{"compound": "AlN", "system": "beryllium-for-aluminum substitution next to a lithium-for-aluminum substitution, charge -1, spin 1, about C1 symmetry, nucleus: Al with 4 N at 1.88 to 1.89 Å, 1.89 Å from the atom with the most spin", "method": "DD-PBE0 on HSE06 geometries", "²⁷Al quadrupolar coupling constant [MHz]": -2.67, "spin density integrated over the atom's Voronoi cell [electrons]": 0.001}
{"compound": "θ-Al2O3", "system": "magnesium-for-aluminum substitution next to a silicon-for-aluminum substitution, charge -1, spin 1/2, on the Al site with 4 O at a mean 1.77 Å and the Al site with 6 O at a mean 1.93 Å, about C1 symmetry, nucleus: Al with 4 O at 1.77 to 1.82 Å, 2.56 Å from the atom with the most spin", "method": "PBEsol on HSE06 geometries", "remark": "this charge is never the stable one", "²⁷Al quadrupolar coupling constant [MHz]": 5.15, "spin density integrated over the atom's Voronoi cell [electrons]": 0.145}